Within r²SCAN, cobalt at the nickel position in Ni$_{2}$Pt$_{3}$Fe$_{4}$Mn [C2/m, monoclinic] (substituted fraction x = 1/6) (remark: doubtful: the cells may differ in a second way, such as a distortion that only some of them made, so their differences needn't come from the stated change) is found to have an a-axis lattice constant of 8.127 angstrom, a lattice constant b of 3.836 angstrom, a unit-cell parameter c of 8.503 angstrom, a mean dopant-site bond length (CN = 12) of 2.643 angstrom and a relative variation of the volume per atom of 0.455 %.
Within r²SCAN, BaGeAs [P$\bar{6}$m2, hexagonal] is found to have an a-axis lattice constant of 4.616 angstrom, a unit-cell parameter c of 4.744 angstrom, a density ρ of 5.404 g cm⁻³, a mean nearest-neighbour distance of 2.966 angstrom and a closest atom–atom distance of 2.665 angstrom.